Calculated properties

[TM] CrIr (P-6m2), (11-20) surface, 12.0 Å film: work function = 4.68 eV
[HISS] Co2AlSi2 (cobalt aluminum silicide) (P-3m1): density of states within about 0.4 eV of the Fermi level = 0.213 states/eV per atom
[r²SCAN] Sc-Ti-Ir-Co compound ScTiIrCo (F-43m), Hf_Ti defect, 1 out of 8: substitution energy = -0.14 eV
[GGA-PBEsol] La3Rh18GaSi11 (lanthanum rhodium gallium silicide) (C2): density of states within about 0.4 eV of the Fermi level = 0.371 states/eV per atom